Computed values

Compound; Case; Theory; Remark; Result
WF6 adsorbed at the bare (10-10) face of β-Si3N4; non-dissociative adsorption, θ = 0.76 nm⁻²; RPBE-D3//r2SCAN+rVV10; "not checked against measurements; the gap nearly closes, so it's sensitive to the cell and method; at best metastable, as a reacted form is lower in r2SCAN+rVV10; a bond of the surface opens"; adsorbate binding energy E_b (more negative = stronger binding) -2.61 eV
Si2H6 adsorbed on Br-precovered Mo(321) with 6.3 Br atoms per nm²; cell cross-section 1.11 nm^2; RPBE//rev-vdW-DF2; "the same calculation in rev-vdW-DF2 missed its lab check on clean surfaces; an adsorbed state may be short-lived; it may split as it lands"; "adsorption energy ΔE_ads (exothermic negative) 0.28 eV; shift in adsorption energy vs. the clean surface (positive if weaker) 2.14 eV"
atomic I adsorbed on Rh(111) precovered with 1.9 (Cp) per nm²; 1.57 nm² cell; RPBE//rev-vdW-DF2; the same calculation in rev-vdW-DF2 missed its lab check on clean surfaces; adsorption energy ΔE_ads (exothermic negative) -2.55 eV
ZnEt2 adsorbed on GaN(0001), with three Cl for every four top Ga atoms; non-dissociative adsorption, θ = 0.95 nm⁻²; HSE06-D3//r2SCAN+rVV10; "not checked against measurements; the slab has an unscreened polarization field"; adsorbate binding energy E_b (more negative = stronger binding) -0.55 eV
GaEt3 adsorbed on 4H-SiC(0001), with one H on each top Si atom; coverage 1.02 per nm², intact; r2SCAN+rVV10; not checked against measurements; adsorbate binding energy E_b (more negative = stronger binding) -0.56 eV
SiCl4 on Ni/Si-terminated NiSi(111) with preadsorbed Cp (1.9 nm⁻²); cell cross-section 1.54 nm^2; optB88-vdW//rev-vdW-DF2; the same calculation in rev-vdW-DF2 missed its lab check on clean surfaces; adsorption energy ΔE_ads (exothermic negative) -0.71 eV
RuO4 on non-crystalline HfO2 with 6.7 F per nm²; non-dissociative adsorption, θ = 0.84 nm⁻²; RPBE-D3//r2SCAN+rVV10; "not checked against measurements; the gap nearly closes, so it's sensitive to the cell and method; one small patch, and a learned potential made the glass; the surface is metastable, as it has a lower form"; adsorbate binding energy E_b (more negative = stronger binding) -0.76 eV
Al(CH3)3 adsorbed on Al/Ni-terminated NiAl(110) precovered with 2.4 dmap per nm²; 1.64 nm² cell, dmap: 1-dimethylamino-2-propoxide; r2SCAN+rVV10//rev-vdW-DF2; "the same calculation in rev-vdW-DF2 missed its lab check on clean surfaces; the layer has a lower arrangement that the search missed"; adsorption energy ΔE_ads (exothermic negative) -0.43 eV